| Formula | Space group | Case | Theory | Remark | Result |
|---|---|---|---|---|---|
| intermetallic Co2HfV | P4/mmm | - | r²SCAN-L | - | density of states within about 0.4 eV of the Fermi level 0.800 states/eV per atom; spin polarisation near the Fermi level 77.20 %; largest spin moment on one atom 1.197 μB; energy of mixing from CoV and CoHf in the Pm-3m structure 59.99 meV/atom |
| intermetallic Ag3AuSn | Cm | - | r²SCAN-L | - | density of states within about 0.4 eV of the Fermi level 0.277 states/eV per atom |
| La3Y3Bi3Te2Se | Cm | at 2 GPa | r2SCAN meta-GGA | - | density of states within about 0.4 eV of the Fermi level 0.450 states/eV per atom |
| Zn2Ga2Sn2Sb5As | C2 | - | GAM | - | density of states within about 0.4 eV of the Fermi level 0.174 states/eV per atom |
| Ga4AlPN3Sb | Cm | - | DFT (PBEsol) | doubtful | density of states within about 0.4 eV of the Fermi level 0.115 states/eV per atom |
| intermetallic Ba2Ca4Sr3Mg3 | C2/m | - | DFT (PBEsol) | - | density of states within about 0.4 eV of the Fermi level 1.127 states/eV per atom; shear modulus (Hill average) 9.93 GPa; Young's modulus (Hill average) 24.70 GPa; highest zone-centre vibration of the computed cell 180.3 cm⁻¹; energy of mixing from Ba2SrMg and Ca2SrMg in the P4/mmm structure 4.704 meV/atom; Poisson's ratio (Hill average) 0.244 |
| barium lanthanum hafnium oxide Ba2LaHfO6 | C2/m | - | HSEsol | doubtful: a missing or small moment may come from starting with too little spin, or none | density of states within about 0.4 eV of the Fermi level 0.709 states/eV per atom |
| Y6C2NO3 | C2/m | - | DFT (PBEsol) | - | density of states within about 0.4 eV of the Fermi level 0.136 states/eV per atom; shear modulus (Hill average) 106.9 GPa; Young's modulus (Hill average) 259.2 GPa; highest zone-centre vibration of the computed cell 554.8 cm⁻¹; energy of mixing from Y2NO and Y2CO in the R-3m structure -31.82 meV/atom; Poisson's ratio (Hill average) 0.213 |
| manganese iron boride Mn3FeB4 | Pm | - | DFT (PBEsol) | - | density of states within about 0.4 eV of the Fermi level 0.554 states/eV per atom; spin polarisation near the Fermi level -10.05 %; shear modulus (Hill average) 186.4 GPa; Young's modulus (Hill average) 461.1 GPa; largest spin moment on one atom 1.800 μB; Poisson's ratio (Hill average) 0.236 |
| intermetallic Ta4Pt | Fmmm | - | r²SCAN+D3(BJ) | - | density of states within about 0.4 eV of the Fermi level 0.942 states/eV per atom |
| ordered TaSe0.75S1.25 | P3m1 | at the lattice parameters of Pd4Se3S5 | HSE06+D3(BJ) | - | density of states within about 0.4 eV of the Fermi level 0.428 states/eV per atom |
| Mg2Sc2Ni | Fmmm | - | BLYP | - | density of states within about 0.4 eV of the Fermi level 0.771 states/eV per atom |
| hafnium zirconium titanium nitride HfZrTiN3 | C2 | - | HSE06 hybrid DFT | - | density of states within about 0.4 eV of the Fermi level 0.317 states/eV per atom |
| VZr2Se3S3 | P1 | - | r²SCAN+D3(BJ) | - | density of states within about 0.4 eV of the Fermi level 0.308 states/eV per atom; spin polarisation near the Fermi level 77.90 %; highest zone-centre vibration of the computed cell 334.6 cm⁻¹; largest spin moment on one atom 1.174 μB; energy of mixing from VZr2S6 and VZr2Se6 in the P-31m structure -1.689 meV/atom |
| Ti3Hf | P63/mmc | - | HSE06 hybrid DFT | - | density of states within about 0.4 eV of the Fermi level 0.703 states/eV per atom; highest zone-centre vibration of the computed cell 256.2 cm⁻¹ |
| intermetallic Mg4Au4GaSn3 | P-43m | at the lattice parameters of Mg4Au4Al3Ga | DFT (PBEsol) | - | density of states within about 0.4 eV of the Fermi level 0.314 states/eV per atom |
| intermetallic Zr3AgAu5Al3 | Imm2 | - | N12 | - | density of states within about 0.4 eV of the Fermi level 0.364 states/eV per atom |
| intermetallic Sr2IrZn | Cm | - | DFT (PBEsol) | - | density of states within about 0.4 eV of the Fermi level 0.583 states/eV per atom |
| intermetallic Ir6Zn3ZrAl2 | Immm | - | optB88-vdW | - | density of states within about 0.4 eV of the Fermi level 0.240 states/eV per atom |
| dititanium carbide | Fd-3m | - | r2SCAN meta-GGA | - | density of states within about 0.4 eV of the Fermi level 0.495 states/eV per atom |
| Pb3HgSn2Te6 | Amm2 | - | MS-PBEl | - | density of states within about 0.4 eV of the Fermi level 0.281 states/eV per atom |
| intermetallic Ni4In7Sn | P-43m | - | DFT (PBEsol) | doubtful | density of states within about 0.4 eV of the Fermi level 0.452 states/eV per atom; energy of mixing from NiSn2 and NiIn2 in the Fm-3m structure -4.988 meV/atom |
| Ta2WMoSe8 | P3m1 | - | rVV10 | - | density of states within about 0.4 eV of the Fermi level 0.378 states/eV per atom; shear modulus (Hill average) 26.38 GPa; Young's modulus (Hill average) 67.13 GPa; elastic constant C11 154.1 GPa; elastic constant C12 46.67 GPa; elastic constant C13 12.03 GPa |
| LaInGe2 | P-3m1 | - | r2SCAN meta-GGA | - | density of states within about 0.4 eV of the Fermi level 0.364 states/eV per atom; highest zone-centre vibration of the computed cell 194.6 cm⁻¹ |
| iron cobalt sulfide Fe3CoS4 | I-42m | - | PBEsol+SOC | - | density of states within about 0.4 eV of the Fermi level 0.427 states/eV per atom |
| Pd6Cu2AgZn3 | P-1 | - | DFT (PBEsol) | - | density of states within about 0.4 eV of the Fermi level 0.450 states/eV per atom; shear modulus (Hill average) 49.46 GPa; Young's modulus (Hill average) 135.0 GPa; highest zone-centre vibration of the computed cell 242.7 cm⁻¹; energy of mixing from Pd2CuZn and Pd2AgZn in the C2/m structure 5.011 meV/atom; Poisson's ratio (Hill average) 0.365 |
| YZrPb | P4/nmm | - | r²SCAN+SOC | - | density of states within about 0.4 eV of the Fermi level 0.693 states/eV per atom |
| TiMoGeC3 | P3m1 | (0001) in-plane biaxial strain of +1.6% | DFT (PBEsol) | - | density of states within about 0.4 eV of the Fermi level 0.211 states/eV per atom; energy relative to the unstrained cell 7.171 meV/atom; mean in-plane stress, positive in tension 5.516 GPa |
| WReSe3Te | P3m1 | - | optB86b-vdW | - | density of states within about 0.4 eV of the Fermi level 0.489 states/eV per atom; spin polarisation near the Fermi level 3.76 %; largest spin moment on one atom 0.232 μB |
| TiMo2SiC2 | P6_3/mmc | - | r2SCAN meta-GGA | - | density of states within about 0.4 eV of the Fermi level 0.523 states/eV per atom |
| 3R-niobium disulfide | - | - | TM | - | density of states within about 0.4 eV of the Fermi level 0.711 states/eV per atom |
| HgSnSeTe | P3m1 | at the lattice parameters of HgZnSeTe | r2SCAN meta-GGA | - | density of states within about 0.4 eV of the Fermi level 0.206 states/eV per atom |